DFT (r2SCAN) gives HfTiMoAl in #216 a mean atomic volume of 17.2 A^3/atom.
DFT (r2SCAN) gives Co4ZnGe6 in #121 a mean atomic volume of 14.4 A^3/atom.
r2SCAN+rVV10 predicts that SrCa3N in #14 has a mean atomic volume of 31.9 A^3/atom.
DFT (r2SCAN) gives RhCuZnIn in #216 a mean atomic volume of 14.8 A^3/atom.